Calculated properties

Ba2SrHf3O9 (space group P4/mmm) was studied in HSE06, where its theoretical Eg^dir equals 5.472 eV.